[r²SCAN] amorphous In-Ga-Zn-O (In:Ga:Zn = 10:1:1), O atom (bonded to 4 In; 3.04 Å from the defect) at an O vacancy with one H 2.5 Å away (charge -1; as H on metal; the missing O was bonded to 2 In and 1 Ga; the metals nearest to the vacant site are In at 1.4 Å, Ga at 1.6 Å, In at 2.2 Å, In at 3.2 Å and In at 3.5 Å) (remark: such values missed their lab check; a learned potential made the glass; metals trap two of the electrons, and in HSE06 such forms are almost never as stable as charge +1): ¹⁷O quadrupolar coupling constant C_Q = -1.81 MHz, quadrupolar asymmetry parameter ηQ = 0.35
[HSE06 on r²SCAN geometries] amorphous In-Ga-Zn oxide (In:Ga:Zn = 1:3:6), O atom (bonded to 1 In and 2 Ga; 3.75 Å from the defect) at interstitial H (charge +1; as a hydroxyl; nearest metals Zn at 2.4 Å, Zn at 2.4 Å, Zn at 2.6 Å, Ga at 2.8 Å and Zn at 2.8 Å) (remark: such values missed their lab check; a learned potential made the glass; includes a lasting rearrangement of the glass): ¹⁷O quadrupolar coupling constant C_Q = 5.22 MHz
[r²SCAN with semicore states] Ga-Zn-O in the amorphous phase (Ga:Zn at. ratio 2:1), O atom (bonded to 1 Ga and 2 Zn at 1.78 to 1.95 Å), defect-free, quenched sample 7 (remark: such values missed their lab check; a learned potential made the glass): ¹⁷O quadrupolar coupling constant C_Q = 3.81 MHz
[LAK on r²SCAN geometries] In-Ga-O in the amorphous phase (In:Ga at. ratio 2:1), O atom (bonded to 3 In and 1 Ga at 1.97 to 2.41 Å), defect-free, quenched sample 8 (remark: such values missed their lab check; a learned potential made the glass): ¹⁷O quadrupolar coupling constant C_Q = -2.72 MHz
[r²SCAN] amorphous In-Ga-Zn-O (In:Ga:Zn = 2:3:1), O atom (bonded to 3 Ga; 2.50 Å from the defect) at an O vacancy holding one H (charge +1; as H on metal; the missing O was bonded to 2 Ga and 1 Zn; nearest metals Ga at 1.7 Å, Zn at 2.2 Å, Ga at 2.2 Å, Zn at 2.8 Å and Ga at 3.2 Å) (remark: such values missed their lab check; a learned potential made the glass; includes a lasting rearrangement of the glass): ¹⁷O quadrupolar coupling constant C_Q = 6.26 MHz, quadrupolar asymmetry parameter ηQ = 0.28
[HSE06 on r²SCAN geometries] amorphous Ga-Zn oxide (Ga:Zn = 1:5), O atom (bonded to 3 Zn; to 1 Ga and 3 Zn without the defect; 1.99 Å from the defect) at an O vacancy (charge +2; the missing O was bonded to 1 Ga and 2 Zn; nearest metals Zn at 1.8 Å, Zn at 1.8 Å, Ga at 2.9 Å, Zn at 3.1 Å and Zn at 3.5 Å) (remark: such values missed their lab check; a learned potential made the glass): ¹⁷O quadrupolar coupling constant C_Q = 3.84 MHz
[r²SCAN] In-Zn-O in the amorphous phase (In:Zn at. ratio 5:1), O atom (bonded to 3 In; to 4 In without the defect; 2.59 Å from the defect) at an O vacancy (charge +2; the missing O was bonded to 2 In and 1 Zn; nearest metals Zn at 2.1 Å, In at 2.5 Å, In at 2.5 Å, Zn at 2.6 Å and In at 3.4 Å) (remark: such values missed their lab check; a learned potential made the glass): ¹⁷O quadrupolar coupling constant C_Q = 5.22 MHz, quadrupolar asymmetry parameter ηQ = 0.30
[HSE06 on r²SCAN geometries] amorphous Ga-Zn oxide (Ga:Zn = 1:1), O atom (bonded to 2 Ga and 2 Zn; to 1 Ga and 2 Zn without the defect; 2.76 Å from the defect) at interstitial H (charge -1; as a hydroxyl; nearest metals Ga at 2.4 Å, Ga at 2.6 Å, Zn at 2.7 Å, Ga at 2.8 Å and Ga at 2.8 Å) (remark: such values missed their lab check; a learned potential made the glass; metals trap two of the electrons; the sign means little, as η is near 1): ¹⁷O quadrupolar coupling constant C_Q = -3.19 MHz
[HSE06 on r²SCAN geometries] amorphous In-Ga-Zn-O (In:Ga:Zn = 1:2:1), O atom (bonded to 1 In, 1 Ga and 1 Zn; 3.40 Å from the defect) at interstitial H (charge +1; as a hydroxyl; nearest metals Zn at 2.4 Å, Ga at 2.4 Å, In at 2.6 Å, In at 2.6 Å and In at 2.7 Å) (remark: such values missed their lab check; a learned potential made the glass): ¹⁷O quadrupolar coupling constant C_Q = 3.01 MHz
[r²SCAN] amorphous In-Ga-Zn-O (In:Ga:Zn = 5:1:6), O atom (bonded to 2 In and 2 Zn; 3.93 Å from the defect) at interstitial H (charge +1; as a hydroxyl; nearest metals Zn at 2.5 Å, Zn at 2.5 Å, Zn at 2.5 Å, Zn at 2.6 Å and Zn at 2.8 Å) (remark: such values missed their lab check; a learned potential made the glass; includes a lasting rearrangement of the glass): ¹⁷O quadrupolar coupling constant C_Q = 4.13 MHz, quadrupolar asymmetry parameter ηQ = 0.33
[LAK on r²SCAN geometries] amorphous In-Ga-Zn-O (In:Ga:Zn = 2:1:3), O atom (bonded to 2 In and 1 Ga; 3.04 Å from the defect) at an O vacancy (charge +2; the missing O was bonded to 3 In and 1 Ga; nearest metals In at 2.2 Å, In at 2.3 Å, In at 2.5 Å, Ga at 2.6 Å and Ga at 3.1 Å) (remark: such values missed their lab check; a learned potential made the glass): ¹⁷O quadrupolar coupling constant C_Q = 4.74 MHz
[LAK on r²SCAN geometries] In-Ga-O in the amorphous phase (In:Ga at. ratio 1:5), O atom (bonded to 3 Ga; 3.29 Å from the defect) at an O vacancy holding one H (charge +1; as H on metal; the missing O was bonded to 1 In and 2 Ga; nearest metals Ga at 1.8 Å, In at 2.3 Å, Ga at 3.0 Å, Ga at 3.6 Å and Ga at 3.7 Å) (remark: such values missed their lab check; a learned potential made the glass; includes a lasting rearrangement of the glass): ¹⁷O quadrupolar coupling constant C_Q = 5.26 MHz
[LAK on r²SCAN geometries] amorphous In-Ga-Zn-O (In:Ga:Zn = 5:1:3), O atom (bonded to 2 In and 2 Zn at 1.97 to 2.19 Å), defect-free, quenched sample 5 (remark: such values missed their lab check; a learned potential made the glass): ¹⁷O quadrupolar coupling constant C_Q = 2.73 MHz
[HSE06 on r²SCAN geometries] amorphous In-Zn oxide (In:Zn = 2:1), O atom (bonded to 2 In and 2 Zn; 3.19 Å from the defect) at interstitial H (charge -1; as H on metal; nearest metals In at 1.8 Å, In at 1.9 Å, In at 3.0 Å, In at 3.4 Å and Zn at 3.7 Å) (remark: such values missed their lab check; a learned potential made the glass; usually not the lowest form at this charge; includes a lasting rearrangement of the glass): ¹⁷O quadrupolar coupling constant C_Q = 1.72 MHz
[HSE06 on r²SCAN geometries] amorphous In-Ga-Zn-O (In:Ga:Zn = 1:4:1), O atom (bonded to 1 In and 2 Ga; 3.82 Å from the defect) at an O vacancy holding one H (charge +1; as H on metal; the missing O was bonded to 1 In and 2 Ga; nearest metals Ga at 1.8 Å, Ga at 1.9 Å, In at 2.4 Å, Ga at 3.2 Å and Ga at 3.5 Å) (remark: such values missed their lab check; a learned potential made the glass): ¹⁷O quadrupolar coupling constant C_Q = 5.67 MHz
[r²SCAN] a-InGaZnO4 model prepared by cooling at 3 K/ps, O atom (bonded to 2 In and 1 Zn; to 3 In and 1 Zn without the defect; 3.40 Å from the defect) at interstitial H (charge +1; as a hydroxyl; nearest metals In at 2.6 Å, In at 2.6 Å, In at 2.6 Å, Zn at 2.7 Å and Zn at 3.0 Å) (remark: such values missed their lab check; a learned potential made the glass; the sign means little, as η is near 1): ¹⁷O quadrupolar coupling constant C_Q = -2.95 MHz, quadrupolar asymmetry parameter ηQ = 0.99
[LAK on r²SCAN geometries] amorphous form of Ga2O3, O atom (bonded to 3 Ga; 2.77 Å from the defect) at an O vacancy (charge +2; the missing O was bonded to 3 Ga; nearest metals Ga at 2.0 Å, Ga at 2.2 Å, Ga at 2.6 Å, Ga at 3.1 Å and Ga at 3.4 Å) (remark: such values missed their lab check; a learned potential made the glass): ¹⁷O quadrupolar coupling constant C_Q = 6.30 MHz
[LAK on r²SCAN geometries] amorphous Ga-Zn oxide (Ga:Zn = 1:2), O atom (bonded to 1 Ga and 3 Zn; 3.13 Å from the defect) at an O vacancy holding one H (charge -1; as H on metal; the missing O was bonded to 1 Ga and 3 Zn; nearest metals Zn at 1.7 Å, Ga at 1.9 Å, Zn at 1.9 Å, Zn at 2.0 Å and Zn at 3.5 Å) (remark: such values missed their lab check; a learned potential made the glass; it may ionize in a larger cell; metals trap two of the electrons, and in HSE06 such forms are almost never as stable as charge +1): ¹⁷O quadrupolar coupling constant C_Q = -2.52 MHz
[HSE06 on r²SCAN geometries] In-Zn-O in the amorphous phase (In:Zn at. ratio 1:5), O atom (bonded to 1 In and 3 Zn; 2.77 Å from the defect) at interstitial H (charge +1; as a hydroxyl; nearest metals Zn at 2.3 Å, Zn at 2.4 Å, Zn at 2.5 Å, Zn at 2.6 Å and Zn at 3.1 Å) (remark: such values missed their lab check; a learned potential made the glass): ¹⁷O quadrupolar coupling constant C_Q = 2.13 MHz
[HSE06 on r²SCAN geometries] In-Ga-O in the amorphous phase (In:Ga at. ratio 1:2), O atom (bonded to 3 Ga; 2.87 Å from the defect) at an O vacancy holding one H (charge -1; as H on metal; the missing O was bonded to 3 Ga; nearest metals Ga at 2.0 Å, Ga at 2.0 Å, Ga at 2.6 Å, In at 3.2 Å and Ga at 3.3 Å) (remark: such values missed their lab check; a learned potential made the glass; metals trap two of the electrons, and in HSE06 such forms are almost never as stable as charge +1): ¹⁷O quadrupolar coupling constant C_Q = 6.05 MHz
[r²SCAN] amorphous In-Ga-Zn-O (In:Ga:Zn = 3:1:1), O atom (bonded to 2 In and 1 Zn; 3.08 Å from the defect) at an O vacancy with one H 2.8 Å away (charge -1; as H on metal; the missing O was bonded to 3 In and 1 Ga; the metals nearest to the vacant site are Ga at 1.4 Å, In at 2.0 Å, In at 2.5 Å, In at 3.6 Å and Ga at 3.9 Å) (remark: such values missed their lab check; a learned potential made the glass; metals trap two of the electrons, and in HSE06 such forms are almost never as stable as charge +1): ¹⁷O quadrupolar coupling constant C_Q = 4.90 MHz, quadrupolar asymmetry parameter ηQ = 0.56
[r²SCAN] amorphous In-Ga-Zn-O (In:Ga:Zn = 4:1:1), O atom (bonded to 2 In, 1 Ga and 1 Zn; 2.69 Å from the defect) at interstitial H (charge +1; as a hydroxyl; nearest metals In at 2.7 Å, Zn at 2.7 Å, Zn at 2.8 Å, In at 2.8 Å and In at 2.9 Å) (remark: such values missed their lab check; a learned potential made the glass): ¹⁷O quadrupolar coupling constant C_Q = -3.05 MHz, quadrupolar asymmetry parameter ηQ = 0.49
[LAK on r²SCAN geometries] amorphous form of In2O3, O atom (bonded to 3 In at 2.07 to 2.20 Å), defect-free, quenched sample 7 (remark: such values missed their lab check; a learned potential made the glass): ¹⁷O quadrupolar coupling constant C_Q = 3.38 MHz
[LAK on r²SCAN geometries] Ga-Zn-O in the amorphous phase (Ga:Zn at. ratio 5:1), O atom (bonded to 2 Ga and 1 Zn; 3.38 Å from the defect) at interstitial H (charge +1; as a hydroxyl; nearest metals Ga at 2.3 Å, Ga at 2.4 Å, Ga at 2.7 Å, Ga at 2.9 Å and Ga at 3.0 Å) (remark: such values missed their lab check; a learned potential made the glass; the sign means little, as η is near 1): ¹⁷O quadrupolar coupling constant C_Q = -4.53 MHz